crystal  space group  functional  result
CrNbAs<sub>2</sub>Cl<sub>2</sub>  P2/m, No. 10  DFT-r2SCAN  magnetic moment 0.00 μ_B/atom
MgCdZn<sub>3</sub>S<sub>5</sub>  R3m, No. 160  MACE-MPA-0+D3(BJ) (machine-learned potential)  average volume per atom 21.1 Å^3/atom